Calculations on the etch step (*O)3Si(OH) + HF(g) + NH3(g) → (*O)3SiF + H2O(g) + NH3(g) (HF replacing OH, with NH3 as the proton's relay) on a-SiO2, surface OH number density = 4.1 per nm² (initial Si site coordination: 4 O at 1.60/1.63/1.64/1.64 Å, A_cell = 1.45 nm²) with rev-vdW-DF2//r2SCAN+rVV10 (remark: r2SCAN+rVV10 missed its lab check on barriers; a higher saddle may lie on the way; one patch of a glass that a learned potential made; one site of one small amorphous model; the surface is metastable, as it has a lower form) yield an E_a from the adsorbed state of 0.99 eV, an apparent activation barrier relative to the separated reactants of -0.83 eV, a backward barrier from an intermediate of 0.31 eV and an overall energy barrier, desorption included (largest energy rise from any state to any later state) of 1.59 eV.
Calculations on the reaction N-SiCl3* + NH3 → N-SiCl2(NH2)* + HCl (co-reactant's ligand exchange; following N-H* + SiCl4 → N-SiCl3* + HCl; the grafted Si is bonded to one NH of the surface) on β-Si3N4(0001) bearing 6.0 NH2 groups and 6.0 NH groups per nm² (in-plane supercell area 1.50 nm²) with r2SCAN+rVV10 (remark: this method missed its lab check on barriers) yield an E_a from the adsorbed state of 0.50 eV, a relative energy of the transition state (zero = separated reactants) of 0.13 eV, a reverse reaction barrier relative to the adsorbed product state of 0.98 eV and an overall activation energy, largest rise from any state to a later one, with desorption included of 1.14 eV.
With r2SCAN+rVV10, we obtain for the etch step (*Si)2Si(OH)2 + H2O(g) + H2O(g) → (*Si)Si(OH)3 + *SiH + H2O(g) (H2O breaking the Si-Si back bond, with a second H2O as the proton's relay; once the site has reacted with 1 H2O) on Si(111), with one H on each top Si atom (1.15 nm² cell) (remark: this method missed its lab check on barriers; a higher saddle may lie on the way; other bonds change too) a barrier height above an intermediate of 1.72 eV, an apparent activation barrier relative to the separated reactants of 0.42 eV and a backward barrier from an intermediate of 1.54 eV.
With r2SCAN+rVV10, we obtain for the etch step (*Ge)2GeCl2 → the surface without it + GeCl2(g) (GeCl2 leaving; once the site has reacted with 1 Cl2) on Si0.5Ge0.5(100) (2×1) reconstruction with one Cl on each atom of the dimers (at a site where one Ge atom starts bonded to Cl at 2.14, Cl at 2.25, Ge at 2.43, Ge at 2.53 Å, 1.22 nm² cell) (remark: this method missed its lab check on barriers; a lower path may exist; includes the strain of a crowded layer; one random arrangement of the alloy) an activation barrier from the start of the path of 0.86 eV, a backward barrier from an intermediate of 0.77 eV and an overall energy barrier, desorption included (largest energy rise from any state to any later state) of 0.89 eV.
Calculations on the reaction O-H* + Ru(chd)(CO)3 → O-Ru(CO)3(chd·H)* (Ru(chd)(CO)3 = tricarbonyl(1,3-cyclohexadiene)ruthenium) on hydroxylated monoclinic ZrO2 (-111) surface with a bridging OH density of 4.5 nm⁻² (in-plane cell area 1.33 nm²) with r2SCAN+rVV10 (remark: this method missed its lab check on barriers; a lower path may exist) yield an activation barrier relative to the adsorbed state of 2.14 eV and a ΔE_TS (vs. separated reactants) of 1.25 eV.
With HSE06-D3(BJ)//r2SCAN+rVV10, we obtain for the reaction [C4H12NSi]H* + Hf(NMe2)4 → [C4H12NSi]Hf(NMe2)3* + HNMe2 (Hf(NMe2)4 = tetrakis(dimethylamido)hafnium) at a full inhibitor layer of bis(dimethylamino)dimethylsilane (bound by SiMe2(NMe2)2 + 2 H* → SiC4H13N* + C2H7N; 2.0 per nm²) on amorphous WO3 with an OH density of 4.1 nm⁻², as a model of native W oxide (in-plane cell area 1.46 nm²) (remark: not checked against measurements; a structure isn't fully relaxed; from a constrained structure, not a true saddle; one patch of a glass that a learned potential made; the reference layer relaxed to a lower form) an activation barrier relative to the adsorbed state of 1.52 eV.
Calculations on the reaction Ru(dmpd)2 → C14H21Ru* + H* (by C-H scission, on the surface's metal atoms; Ru(dmpd)2 = bis(2,4-dimethylpentadienyl)ruthenium) on bare cubic TaN(100), distorted (1.54 nm² cell) with optB88-vdW//r2SCAN+rVV10 (remark: r2SCAN+rVV10 missed its lab check on barriers; includes a rearrangement of the surface; its electronic state is in doubt; other bonds change too; the adsorbed molecule has a nearly broken bond; the ideal slab's distortion is peculiar to this cell) yield an activation barrier relative to the adsorbed state of 0.29 eV.
With ωB97M-V//r2SCAN+rVV10, we obtain for the reaction O-H* + Ru(EtCp)(NC4H4) → O-Ru(EtCp)* + pyrrole (Ru(EtCp)(NC4H4) = (ethylcyclopentadienyl)(pyrrolyl)ruthenium) on non-crystalline HfO2 with 6.7 surface OH groups per square nanometer (in-plane cell area 1.19 nm²) (remark: r2SCAN+rVV10 missed its lab check on barriers; one patch of a glass that a learned potential made) an activation barrier relative to the adsorbed state of 2.01 eV and a ΔE_TS (vs. separated reactants) of -0.03 eV.
With optB88-vdW//r2SCAN+rVV10, we obtain for the reaction BuNH2 → C4H10N* + H* (by N-H scission; BuNH2 = butylamine) on bare Mo(110) (1.12 nm² cell) (remark: r2SCAN+rVV10 missed its lab check on barriers) an activation barrier relative to the adsorbed state of 0.87 eV and a ΔE_TS (vs. separated reactants) of -0.69 eV.
With RPBE//r2SCAN+rVV10, we obtain for the reaction Si3H8(g) + H* → SiH3* + Si2H6(g) (exchange with a surface group; the molecule's Si atom gives one of its own H atoms to the leaving group, and takes the surface's) at a surface Ge atom on H-covered Ge(001)-2×1 (in-plane supercell area 2.56 nm²) (remark: not checked against measurements; a higher saddle may lie on the way) an E_a from the adsorbed state of 1.58 eV, a relative energy of the transition state (zero = separated reactants) of 1.99 eV, a reverse reaction barrier relative to the adsorbed product state of 1.97 eV and an overall activation energy, largest rise from any state to a later one, with desorption included of 1.99 eV.
With RPBE//r2SCAN+rVV10, we obtain for the reaction Ru(C5H5)* + H2 → RuH* + CpH on TiN(111), with a full layer of O in the places of the next N, and H on one O in three, carrying the product of O-H* + RuCp2 → O-Ru(C5H5)* + CpH (in-plane cell area 0.93 nm²) (remark: not checked against measurements; a higher saddle may lie on the way; an unconfirmed saddle; its electronic state is in doubt; the saddle covers only an earlier part of the step) an activation barrier relative to the adsorbed state of 2.33 eV and a ΔE_TS (vs. separated reactants) of 2.34 eV.
With ωB97M-V//r2SCAN+rVV10, we obtain for the reaction C2F3O2* + H* → CF3COOH at a full inhibitor layer of CF3COOH (bound by CF3COOH + OH* → C2O2F3* + H2O; 3.6 per nm²) on non-crystalline Al2O3 with 7.2 surface OH groups per square nanometer (in-plane cell area 1.11 nm²) (remark: r2SCAN+rVV10 missed its lab check on layers' densities and losses; one patch of a glass that a learned potential made; the slab has a lower form) a ΔE‡ of 0.92 eV, a ΔE_rxn (adsorbed products) of 0.74 eV, an energy change of reaction, with the gaseous product released from the surface of 1.65 eV and an energy cost of desorbing the volatile by-product of 0.92 eV.
Calculations on the reaction SiCl4(g) → SiCl3* + Cl* (dissociative adsorption; SiCl3 goes to the C atom and Cl to the Si atom) at an atom of a step's edge and a top atom bonded to it (bare Si and bare C) on otherwise H-covered 4H-SiC(000-1) with bilayer steps (2.62 nm² cell) with ωB97M-V//r2SCAN+rVV10 (remark: r2SCAN+rVV10 missed its lab check on barriers) yield an E_a from the adsorbed state of 0.11 eV, a relative energy of the transition state (zero = separated reactants) of -0.41 eV, an activation energy for the back reaction of 3.19 eV and an overall energy barrier (largest rise from any state to a later one) of 0.11 eV.
Calculations on the reaction N-H* + SiMe2(NMe2)2 → N-SiMe2(NMe2)* + HNMe2 (SiMe2(NMe2)2 = bis(dimethylamino)dimethylsilane) on AlN(0001), with NH2 on three in four of the top Al atoms and NH3 on the rest (1.00 nm² cell) with optB88-vdW//r2SCAN+rVV10 (remark: r2SCAN+rVV10 missed its lab check on barriers; the polar slab has an unscreened field) yield an activation barrier relative to the adsorbed state of 2.49 eV and a ΔE_TS (vs. separated reactants) of 1.73 eV.
With r2SCAN+rVV10, we obtain for the reaction MoCp2H2 → MoH(C5H5)2* + H* (MoCp2H2 = bis(cyclopentadienyl)dihydridomolybdenum) on Ru (0001), bare (in-plane cell area 1.01 nm²) (remark: this method missed its lab check on barriers; a higher saddle may lie on the way; a lower path may exist; a structure isn't fully relaxed; crowded by its periodic images; the adsorbed molecule has a nearly broken bond) an activation barrier relative to the adsorbed state of 1.83 eV.
With HSE06-D3(BJ)//r2SCAN+rVV10, we obtain for the reaction C5H7O2* + H2O → Hacac + OH* at a full inhibitor layer of acetylacetone (enol) (bound by Hacac + OH* → C5H7O2* + H2O; 2.0 per nm²) on amorphous TiO2 with 4.1 OH per nm² (1.46 nm² cell) (remark: r2SCAN+rVV10 missed its lab check on layers' densities and losses; one patch of a glass that a learned potential made) an activation barrier relative to the adsorbed state of 0.70 eV, a ΔE_TS (vs. separated reactants) of 0.05 eV, an energy of the adsorbed products relative to the separated reactants of -0.03 eV, a reaction energy from the separated reactants to the separated products of 0.85 eV and an energy cost of desorbing the volatile by-product of 0.88 eV.